## BeCd₃Te₃Se [R3m, No. 160]
WC results
remark: doubtful: it includes the strain energy of another functional's geometry
enthalpy of mixing ΔH_mix from the P-43m end members BeCd₃Se₄ and BeCd₃Te₄: 13.73 meV per atom